## the reactant complex of the gas-phase ligand exchange PtF6 + Al(CH3)2Cl → PtClF5 + Al(CH3)2F, triplet
r²SCAN-D4//ωB97X-D3(BJ) results
remark: not checked against measurements; strong spin-orbit coupling is left out
enthalpy relative to the separated reactants at 298 K: -295.7 kJ mol⁻¹

## product-side complex on the gas-phase ligand-exchange pathway from Al(C₂H₅)(CH₃)₂ + Zn(C₂H₅)₂ to Al(C₂H₅)₂(CH₃) + Zn(C₂H₅)(CH₃), singlet
r²SCAN-D4//ωB97X-D3(BJ) results
remark: not checked against measurements
enthalpy relative to the separated reactants at 298 K: -57.9 kJ mol⁻¹

## reactant complex of the gas-phase oxidative addition Rh(Me-amd)(CO)2 + N2H4 → Rh(Me-amd)(NH2)2(CO)2, singlet; Me-amd: N,N'-dimethylacetamidinate
PBE0-D3(BJ)//ωB97X-D3(BJ) results
remark: not checked against measurements
enthalpy relative to the separated reactants at 298 K: -24.5 kJ mol⁻¹

## product-side complex on the gas-phase ligand-exchange pathway from WH₃F₃ + BH₃ to WH₄F₂ + BH₂F, singlet
r²SCAN-D4//ωB97X-D3(BJ) results
remark: not checked against measurements
enthalpy relative to the separated reactants at 298 K: -114.6 kJ mol⁻¹

## the reactant complex of the gas-phase reaction HfCpCl3 + Si(OH)(OSiH3)3 → Hf(OH)Cl3 + Si(OSiH3)3(cyclo[CHCHCHCHCH]), singlet; second reactant: a molecular model of a lone silanol; surface modeled: silica
PW6B95-D3(BJ)//ωB97X-D3(BJ) results
remark: not checked against measurements
enthalpy relative to the separated reactants at 298 K: -67.2 kJ mol⁻¹

## Ta(NH₂)₂Cl₃···NH₃ precursor complex on the gas-phase protolysis pathway to Ta(NH₂)₃Cl₂ + HCl, singlet
r²SCAN-D4//ωB97X-D3(BJ) results
remark: not checked against measurements
enthalpy relative to the separated reactants at 298 K: -96.2 kJ mol⁻¹

## product complex of the gas-phase reaction Ru(C2H5)Cp(CO)2 + Si(OH)3(Si(OH)3) → Ru(Si(OH)3)Cp(CO)2 + Si(OH)3(CH2CH3), singlet; second reactant: a molecular model of an oxygen vacancy, which is an Si-Si bond; surface modeled: silica
r²SCAN-D4//ωB97X-D3(BJ) results
remark: not checked against measurements
enthalpy relative to the separated reactants at 298 K: -205.3 kJ mol⁻¹

## the product complex of the gas-phase abstraction Pt(acac)2 + O → Pt(CH3C(O)CHC(CH2)O)(acac) + OH, triplet; acac: acetylacetonate
PW6B95-D3(BJ)//ωB97X-D3(BJ) results
remark: not checked against measurements
enthalpy relative to the separated reactants at 298 K: -120.1 kJ mol⁻¹